Pt2FePd in Imm2 (on the lattice of Pt2FeCo) was studied in DFT (PBEsol), where its mean NN distance equals 2.515 Å and its ⟨d⟩ from the Pd site to its 2 NNs equals 2.491 Å. Within r2SCAN meta-GGA, NbW in Amm2 (ε = +1.6% along [001], all other strain components zero) is found to have a mean NN distance of 2.777 Å, a d_min(Nb–first shell) of 2.784 Å and a longest center-to-vertex distance in the Nb coordination polyhedron of 3.325 Å. CoNi5 in P-62m ((0001) biaxial strain, ε∥ = +2%, ε⊥ = 0) was studied in DFT (PBEsol), where its mean NN distance equals 2.464 Å, its d_min(Ni–first shell) equals 2.463 Å and its longest center-to-vertex distance in the Ni coordination polyhedron equals 2.503 Å. Mn3CoIn4 in P4/mmm (keeping the Mn3CoSn4 lattice) was studied in DFT (PBEsol) (remark: doubtful), where its mean NN distance equals 2.786 Å and its mean first-shell distance ⟨R⟩ for the In site equals 2.902 Å. URh2Si2 in Fmmm ((110) biaxial strain, ε∥ = +2.25%, ε⊥ = 0) was studied in DFT (PBEsol), where its mean NN distance equals 2.538 Å, its d_min(Si–first shell) equals 2.401 Å and its longest center-to-vertex distance in the Si coordination polyhedron equals 2.420 Å. Within r2SCAN meta-GGA, FeCu12In3 in P4/mmm (keeping the FePt12In3 lattice) is found to have a mean NN distance of 2.665 Å and a ⟨d⟩ from the Cu site to its 12 NNs of 2.825 Å. FeMoF6 in R-3 (keeping the CuMoF6 lattice) was studied in DFT (PBEsol), where its mean NN distance equals 1.984 Å and its ⟨d⟩ from the Fe site to its 6 NNs equals 2.004 Å. Within r2SCAN meta-GGA, CuCrO4 in Cmcm (+1.6% uniaxial strain along [100]) is found to have a mean NN distance of 1.709 Å, a d_min(O–first shell) of 1.643 Å, a longest center-to-vertex distance in the O coordination polyhedron of 1.699 Å and a mean lateral strain ε_lat of -0.617 %. LaRuAl in C2/m was studied in r2SCAN meta-GGA (remark: doubtful: two programs disagree under PBEsol), where its mean NN distance equals 2.515 Å. Within DFT (PBEsol), TiNiSi-type MnCoSi ((001) biaxial strain, ε∥ = +3%, ε⊥ = 0) is found to have a mean NN distance of 2.350 Å, a d_min(Si–first shell) of 2.265 Å and a longest center-to-vertex distance in the Si coordination polyhedron of 2.572 Å. MoRuCo in Amm2 (+1% biaxial strain in the (001) plane, other dimensions held) was studied in r2SCAN meta-GGA, where its mean NN distance equals 2.578 Å, its d_min(Mo–first shell) equals 2.564 Å and its longest center-to-vertex distance in the Mo coordination polyhedron equals 2.879 Å. Within HSE06 hybrid DFT, cesium hexafluorotantalate(V) in R-3m (keeping the RbTaF6 lattice) is found to have a mean NN distance of 2.073 Å and a ⟨d⟩ from the Cs site to its 12 NNs of 3.257 Å. AlInS3 in R3m (keeping the AlInSe3 lattice) was studied in HSE06+D3, where its mean NN distance equals 2.440 Å and its mean first-shell distance ⟨R⟩ for the S site equals 2.512 Å. Ni4SnSb in P4mm (+1.5% shear deformation between [001] and [110]) was studied in r2SCAN meta-GGA, where its mean NN distance equals 2.518 Å, its d_min(Ni–first shell) equals 2.493 Å and its longest center-to-vertex distance in the Ni coordination polyhedron equals 2.658 Å. Within r2SCAN meta-GGA, Al4B2N4AsP in Cm (on the lattice of Ga4B2N4AsP) is found to have a mean NN distance of 1.812 Å and a ⟨d⟩ from the Al site to its 3 NNs of 1.963 Å. Within DFT (PBEsol), HfVCoSi2 in I-4m2 (keeping the HfZrCoSi2 lattice) is found to have a mean NN distance of 2.496 Å and a ⟨d⟩ from the V site to its 8 NNs of 2.914 Å.